## c-BN, defect pair of an O-for-N substitution and a B vacancy defect (ON–VB), charge -1, spin 1/2, about Cs symmetry, nucleus: B with 4 N at 1.47 to 1.59 Å, 3.06 Å from the atom with the most spin, mean of 2 alike
HSE results
¹¹B nuclear quadrupole coupling eQV_zz/h: -1.30 MHz
asymmetry parameter η: 0.13
local spin population from Voronoi analysis: -0.002 electrons
s-orbital spin population in the atom's PAW sphere: -0.001 electrons
l = 1 component of the spin population in the atom's PAW sphere: -0.003 electrons